Calculated properties

The reaction SiH4(g) → SiH3* + H* (dissociative adsorption; SiH3 goes to the N atom and H to the Ga atom) at two bonded surface atoms (bare Ga and bare N) on clean GaN(10-10) (1.32 nm² cell) was studied in rev-vdW-DF2//r²SCAN+rVV10 (remark: not checked against measurements), where its adsorption energy of the reactant before it reacts (negative values mean binding) equals -0.41 eV and its ΔE_rxn from the separated reactants to the product equals -2.28 eV.

An In atom (neighbours O at 2.06, 2.08, 2.17, 2.19 and 2.24 Å; nearest metal In at 3.09 Å; 2.48 Å from the defect) at interstitial H (charge 0; as H on metal; nearest metals In at 2.0 Å, In at 2.2 Å, Ga at 2.3 Å, In at 2.5 Å and In at 3.3 Å) in amorphous In-Ga-Zn oxide (In:Ga:Zn = 4:2:3) was studied in r²SCAN (remark: a learned potential made the glass; this form is never the stable one in HSE06), where its atomic s spin population ρs in the PAW sphere equals -0.002 electrons, its p spin population ρp inside the atom's PAW sphere equals -0.003 electrons and its d-orbital spin population in the atom's PAW sphere equals 0.000 electrons.

Within CCSD(T)-corrected RPA+rSE//r²SCAN+rVV10, RuO4 adsorbed on α-cristobalite SiO2(101) with 4.9 Si-CH3 per nm² (coverage 0.61 per nm², intact) (remark: not checked against measurements; at best metastable, as a reacted form is lower in r2SCAN+rVV10) is found to have an Ead (negative values indicate attraction to the surface) of -0.37 eV.

Within RPBE//rev-vdW-DF2, the CH3C adlayer on the Mo/N-terminated β-Mo2N(001) surface (cell cross-section 1.08 nm^2) (remark: not checked against measurements; a forced packing, past saturation) is found to have an average formation energy per adsorbate with respect to CH4 and H2 gases, 10.2 adsorbates/nm² of 3.26 eV.

A C atom (in C7H9Ru; bonded to 2 H and 2 C) of the adsorbed product of the step O-H* + Ru(EtCp)2 → O-Ru(EtCp)* + EtCpH on hydroxylated α-Al2O3(0001), with 15.3 bridging OH per nm² (coverage 0.73 per nm²) was studied in r²SCAN ΔSCF on r²SCAN+rVV10 geometries (remark: its lab check passed, but had no case like this; the product may have lower forms), where its C 1s XPS binding energy referred to the vacuum level of the surface before adsorption and calibrated to a single measured peak equals 289.42 eV.

The etch step (*Si)SiHCl2 + HF(g) + H2O(g) → *SiH + H2O(g) + SiHCl2F(g) (HF breaking the last Si-Si back bond, with H2O as the proton's relay) on Si(111), with one H on each top Si atom (1.15 nm² cell) was studied in transition-state theory on HSE06-D3(BJ)//r²SCAN+rVV10 (remark: r2SCAN+rVV10 missed its lab check on barriers; a lower path may exist), where its log10 of the forward rate constant (s⁻¹) at 25 °C, starting from the adsorbed reactant equals -24.6, its log10 of the forward rate constant (s⁻¹) at 250 °C, starting from the adsorbed reactant equals -9.5 and its log10 of the forward rate constant (s⁻¹) at 600 °C, starting from the adsorbed reactant equals -1.6.

Within RPBE-D3//r²SCAN+rVV10, SiMe3(NMe2) adsorbed on fluorinated β-Ga2O3(010), with 2.9 terminal F and 8.7 bridging F per nm² (molecular adsorption, coverage 0.73 nm⁻²) (remark: not checked against measurements; the surface is metastable, as it has a lower form) is found to have an Ead (negative values indicate attraction to the surface) of -1.42 eV.

An O atom (bonded to 1 In, 1 Ga and 1 Zn; 2.90 Å from the defect) at an O vacancy holding one H (charge +1; as H on metal; the missing O was bonded to 2 In and 1 Ga; nearest metals Ga at 1.7 Å, In at 2.1 Å, Zn at 3.3 Å, In at 3.4 Å and In at 3.6 Å) in InGaZnO4 (amorphous, low density, 4.75 g/cm³) was studied in HSE06 on r²SCAN geometries (remark: such values missed their lab check; a learned potential made the glass; includes a lasting rearrangement of the glass), where its electric quadrupole coupling constant C_Q of the O-17 nucleus equals 5.64 MHz.